PBEsol run on Rh8Pd (I4/mmm), neutral point defect Pd_Rh (next to 2 Pd and 10 Rh), 27-atom cell finished: electronic density of states near the Fermi level (within about 0.4 eV) = 1.486 states/eV per atom
PBEsol run on Nb2Te (C2/m), point defect I_Te (site 2 of 2), 1 in 12 finished: electronic density of states near the Fermi level (within about 0.4 eV) = 0.630 states/eV per atom
r2SCAN run on PdNi3N (C2/m) finished: electronic density of states near the Fermi level (within about 0.4 eV) = 1.155 states/eV per atom
rev-vdW-DF2 run on SrNi2Zn3 (P6/mmm), point defect Pt_Ni, 1 in 12 finished: electronic density of states near the Fermi level (within about 0.4 eV) = 0.501 states/eV per atom
r2SCAN+SOC run on K2ZrTaO6 (Fm-3m), point defect Sn_Zr, 1 in 4 finished: electronic density of states near the Fermi level (within about 0.4 eV) = 0.484 states/eV per atom
r2SCAN run on GdPd2O4 (I41/a) finished: electronic density of states near the Fermi level (within about 0.4 eV) = 0.483 states/eV per atom, electron spin polarization in an energy window around E_F = 3.63 %, largest on-site spin moment = 6.931 μ_B
optB88-vdW run on Sc2Rh5CuB2 (P4/mbm), point defect Ga_B, 1 in 8 finished: electronic density of states near the Fermi level (within about 0.4 eV) = 0.503 states/eV per atom
r2SCAN run on IrAgCu6 (P4/mmm), neutral point defect V_Cu (next to 4 Ag and 8 Cu), 32-atom cell finished: electronic density of states near the Fermi level (within about 0.4 eV) = 0.579 states/eV per atom
r2SCAN run on LaTa2Si2C (P4/mmm) finished: electronic density of states near the Fermi level (within about 0.4 eV) = 0.500 states/eV per atom
r2SCAN run on La2Rh4GaSn3 (P-4m2), neutral point defect Ga_La, 30-atom cell finished: electronic density of states near the Fermi level (within about 0.4 eV) = 0.542 states/eV per atom
EV93 run on Ba2Ru7O18 (P-1), point defect Au_Ru (site 4 of 4), 1 in 7 finished: electronic density of states near the Fermi level (within about 0.4 eV) = 0.627 states/eV per atom, electron spin polarization in an energy window around E_F = -1.14 %, net spin magnetization integrated over the cell = 0.547 μ_B, largest on-site spin moment = 1.216 μ_B
r2SCAN run on YbNi2Si2 (I4/mmm), Co substituting for Ni, 1 in 10 (remark: doubtful: the average over energy may be far from the value at the Fermi level itself, and can even change the other way) finished: electronic density of states near the Fermi level (within about 0.4 eV) = 2.372 states/eV per atom
rev-vdW-DF2 run on NbMo11Al4 (Amm2) finished: electronic density of states near the Fermi level (within about 0.4 eV) = 0.430 states/eV per atom
EV93 run on Mg4La2PtAg (Amm2), neutral point defect V_Mg (next to 2 Ag, 5 La, 4 Mg and 1 Pt), 32-atom cell finished: electronic density of states near the Fermi level (within about 0.4 eV) = 0.642 states/eV per atom
HSE06 run on Y2PdSe (R-3m), point defect Te_Se, 1 in 7 finished: electronic density of states near the Fermi level (within about 0.4 eV) = 0.484 states/eV per atom
PBEsol run on FeNiGa2 (P4/mmm), Ru substituting for Fe, 1 in 8 (remark: doubtful) finished: electronic density of states near the Fermi level (within about 0.4 eV) = 0.455 states/eV per atom, electron spin polarization in an energy window around E_F = -2.38 %, net spin magnetization integrated over the cell = 0.433 μ_B, largest on-site spin moment = 1.314 μ_B